Computed values

With DFT (PBEsol), we obtain for substitutional In on the Si site in Cu2HgSiS2Se2 (space group Fmm2) (1 in 4) a substitution energy of 0.53 eV.
Calculations on a (100)-oriented surface of Hg3ZnSe4 (space group I-42m) (15.0 Å film) with N12-SX yield a calculated band gap of 1.10 eV.
Calculations on In2Ga2TeS5 (space group Cm) with r2SCAN+D3(BJ) yield an onset of strong absorption (10 per μm) of 2.800 eV, a reflectance at 589 nm of 25.06 %, a refractive index at 589 nm of 2.999, an extinction coefficient at 589 nm of 0.119, a refractive index at 193 nm of 2.284 and an extinction coefficient at 193 nm of 2.103.
Calculations on a neutral Hg vacancy (site 3 of 4) in CdHg4Zn3S8 (space group P3m1) (48-atom cell) with EV93 (remark: doubtful: the moment doesn't fit the electron count, so bands are partly filled on this k-mesh) yield a net spin moment of the cell of 1.5 μB and a largest spin moment on one atom of 0.142 μB.
With HSE06+D3, we obtain for a nanosheet of TaTe4I (space group P-1) (2 layers) a mean distance to the nearest neighbour of 2.871 Å, a height between the outermost atoms of 11.37 Å and a mean spacing of the layers of 6.902 Å.
With HSE06 hybrid DFT, we obtain for a (11-20) film of Ti2O3 (about 8 Å thick, with Se for the outermost O) a work function of 4.66 eV.
With HSE06 hybrid DFT, we obtain for a (100)-oriented surface of IrPdZnSn (space group I-4m2) (6.2 Å film) (remark: doubtful: it includes the strain energy of another functional's geometry) a surface energy of 1.31 J/m².
With DFT-LDA, we obtain for a (11-20)-oriented surface of CsBiSTe (space group R3m) (8.7 Å film) a calculated smallest direct gap of 1.603 eV.
With r2SCAN+rVV10, we obtain for a neutral Ca vacancy in CaTlTeI (space group R3m) (28-atom cell, from the pure elements) a formation energy of 5.60 eV.
Calculations on lanthanum titanium trioxide (space group P-1) with r2SCAN+SOC (remark: doubtful: the average over energy may be far from the value at the Fermi level itself, and can even change the other way) yield a density of states within about 0.4 eV of the Fermi level of 0.265 states/eV per atom.
With TASK, we obtain for a nanosheet of Sb2SeTe2 (space group P21/m) (1 layer) an ionization potential of 5.18 eV.
Calculations on LaYO3 (space group Pmn21) with DFT (PBEsol) yield a volume of 14.0 Å³ per atom.
With r2SCAN+rVV10, we obtain for substitutional Cu on the Pb site in rock-salt lead sulfide (25% Cu) a lattice constant a of 5.828 Å, a mean distance from the doped site to its 6 nearest neighbours of 2.819 Å and a change in volume per atom of -5.680 %.
With DFT (PBEsol), we obtain for S substituting for O in KBa2BiO (space group P2/m) (1 in 6) a substitution energy of 1.79 eV.
With r2SCAN meta-GGA, we obtain for a neutral Ba vacancy in double perovskite Ba2CdWO6 (30-atom cell) a mean outward shift of the defect site's first shell of neighbours of 0.082 Å and a largest shift of a host atom of 0.134 Å.
Calculations on substitutional Sn on the Ge site in Ti2Ge (space group I4/mmm) (1 in 10) with OFR2 yield a density of states within about 0.4 eV of the Fermi level of 0.995 states/eV per atom.
Calculations on a neutral Mo antisite on the W site in B2 WMo (32-atom cell, Mo-rich) with r2SCAN+SOC yield a formation energy of 0.02 eV.
Calculations on Ag2S3 (space group Fdd2) with r2SCAN meta-GGA yield a lattice constant a of 12.29 Å, a lattice constant b of 16.59 Å and a lattice constant c of 4.636 Å.
Calculations on a nanosheet of Hf3S2SeTe3 (space group Cm) (1 layer) with r2SCAN+D3(BJ)-ATM (remark: doubtful: the gap is so narrow that the bands may be crossed or inverted) yield a calculated band gap of 0.11 eV.
Calculations on a neutral Se vacancy (next to 3 Cu and 1 Si) in Cu2SiSe3 (space group Imm2) (30-atom cell) with r2SCAN+SOC yield a density of states within about 0.4 eV of the Fermi level of 0.114 states/eV per atom.
Calculations on a neutral Zr vacancy (14-fold site) in Zr2Ga (space group P63/mmc) (36-atom cell) with HSEsol yield a density of states within about 0.4 eV of the Fermi level of 0.677 states/eV per atom.
Calculations on a (0001) slab of AsTe2 (about 11 Å thick) with HSE06 hybrid DFT yield a calculated band gap of 0.00 eV.
Calculations on Ba3Bi2 (space group P-3m1) with DFT (PBEsol) (remark: doubtful) yield a density of 6.179 g/cm³ and a lattice constant c of 7.322 Å.
With HSE06 hybrid DFT, we obtain for a (010)-oriented surface of iridium(III) sulfide (space group Pbcn) (9.0 Å film) an electron affinity of 5.17 eV.
With r2SCAN meta-GGA, we obtain for IrRh5Pt2Al8 (space group Fmmm) a density of 10.05 g/cm³, a mean distance to the nearest neighbour of 2.587 Å, a mean distance from Rh to its 14 nearest neighbours of 2.778 Å and a mean distance from Ir to its 14 nearest neighbours of 2.774 Å.
With optB88-vdW, we obtain for W3Au (space group Pm-3n) a density of states within about 0.4 eV of the Fermi level of 0.704 states/eV per atom.
With WC, we obtain for a (101)-oriented surface of YCu4Al2 (space group I4/mmm) (11.9 Å film) a density of states within about 0.2 eV of the Fermi level of 0.347 states/eV per atom.
With HSE06 hybrid DFT, we obtain for Pb8Se3Te4S (space group Pm) (remark: doubtful: it includes the strain energy of another functional's geometry) an energy of mixing from Pb8Se3Te5 and Pb8Se3S5 in the P2/m structure of 8.861 meV/atom.
Calculations on substitutional N on the O site in Ba2LaTaO6 (space group R-3) (1 in 18) with DFT (PBEsol) yield a calculated gap between filled and empty levels of 0.330 eV.
Calculations on a (100)-oriented surface of HfTiZnGa (space group I-4m2) (8.2 Å film) with HSE06 hybrid DFT yield a calculated band gap of 0.00 eV.
Calculations on a (100)-oriented surface of RuIr2Cu2Al4 (space group I-4m2) (6.1 Å film) with HSE12s yield a density of states within about 0.2 eV of the Fermi level of 0.304 states/eV per atom.
Calculations on HfZrAl3 (space group C2) with vdW-DF3-opt2 yield a density of states within about 0.4 eV of the Fermi level of 0.552 states/eV per atom.